{"formula": "Zr3SiO8", "sg": "I-42m, #121", "xc": "r²SCAN, an upper bound", "depth of the polar well [meV per atom]": 0.0, "barrier to reversing the polarisation [meV per atom]": 0.0}